Calculated properties

compound	symmetry	theory	energy of formation [eV/atom]
Be2PbGe2O7	Pmn21, No. 31	DFT-r2SCAN	-2.13